r²SCAN+rVV10 run on N vacancy at the 180° domain wall on (21-30) in wurtzite GaN, IDB* with kinks 2.5 u.c. apart, migration step = shift of the existing kinks, q = +3, A_wall = 87 Å² per defect (remark: not checked against measurements; one structure has almost no gap; the spin state differs between the structures; an electronic state is unsure; uncorrected for its images' field, which can attract the wall) finished: migration barrier for the domain-wall step through the defect, easier direction = 0.434 eV, E_b (wall step through the defect, harder direction) = 0.447 eV, overall barrier to wall passage through the defect, lower-barrier direction = 1.600 eV, highest overall energy barrier for domain-wall motion past the defect in the harder direction = 1.630 eV
HSE06 on r²SCAN geometries run on amorphous In-Zn oxide (In:Zn = 1:1), O atom (bonded to 2 In and 2 Zn at 2.01 to 2.26 Å), defect-free, quenched sample 2 (remark: such values missed their lab check; a learned potential made the glass) finished: electric quadrupole coupling constant C_Q of the O-17 nucleus = 3.56 MHz
PBEsol run on 4H-SiC [P63mc], Zr diffusing interstitially, path: the lowest for long-range travel within one plane, charge +4 (remark: not checked against measurements) finished: migration energy = 1.83 eV, migration volume (positive if pressure raises the barrier) = -0.7 Å^3, dE_m/dε for in-plane biaxial strain, (001) plane (ε > 0 in tension) = 67 meV/%, minimum strain derivative of the migration barrier over orientations, uniaxial stress along [100] (tensile strain positive) = -23 meV/%, maximum strain derivative of the migration barrier over orientations, uniaxial stress along [100] (tensile strain positive) = 58 meV/%
r2SCAN run on glassy In2O3, In atom (bonded to 5 O; 3.45 Å from the defect) at interstitial H (charge -1; as H on metal; nearest metals In at 1.8 Å, In at 1.9 Å, In at 2.8 Å, In at 2.9 Å and In at 3.5 Å) (remark: not checked against measurements; a learned potential made the glass; usually not the lowest form at this charge; without the cell's charged background, about 0.2 eV higher per unit of positive charge; with the core hole its sign may differ) finished: initial-state In 1s core-level shift (CLS) from the mean In binding energy in the defect-free film = 0.22 eV, initial-state ΔBE(In 1s) vs. the same atom without the defect = 0.04 eV
B2GP-PLYP-D3(BJ)//ωB97X-D3(BJ) run on gaseous NbF2Cl2, name: dichlorodifluoroniobium (remark: not checked against measurements) finished: ionization energy without geometry relaxation = 8.27 eV, AIE = 7.94 eV, electron affinity at the fixed neutral geometry = 1.22 eV
r2SCAN run on In-Zn-O in the amorphous phase (In:Zn at. ratio 1:3), Zn atom (bonded to 4 O; to 3 O without the defect; 2.80 Å from the defect) at an O vacancy holding one H (charge +1; as H on metal; the missing O was bonded to 1 In and 3 Zn; nearest metals Zn at 1.9 Å, In at 2.1 Å, Zn at 2.3 Å, Zn at 2.8 Å and Zn at 3.2 Å) (remark: not checked against measurements; a learned potential made the glass; without the cell's charged background, about 0.2 eV higher per unit of positive charge; with the core hole its sign may differ) finished: initial-state Zn 1s core-level shift (CLS) from the mean Zn binding energy in the defect-free film = 0.57 eV, initial-state ΔBE(Zn 1s) vs. the same atom without the defect = -0.30 eV
r2SCAN run on amorphous In-Ga-Zn-O (In:Ga:Zn = 1:2:1), O atom (neighbours In at 2.05 Å (which has 5 O), In at 2.09 Å (6 O), Zn at 2.10 Å (4 O), In at 2.56 Å (5 O); 2.44 Å from the defect) at interstitial H (charge -1; as H on metal; nearest metals Zn at 1.7 Å, In at 2.0 Å, In at 2.6 Å, Zn at 3.0 Å and Ga at 3.1 Å) (remark: such values missed their lab check; a learned potential made the glass; usually not the lowest form at this charge) finished: electric quadrupole coupling constant C_Q of the O-17 nucleus = -2.77 MHz, η (EFG) = 0.51
B2GP-PLYP-D3(BJ)//ωB97X-D3(BJ) run on dissociative electron attachment to gas-phase BeI yielding I⁻ and Be (remark: not checked against measurements) finished: thermodynamic threshold (T = 0 K) = -0.53 eV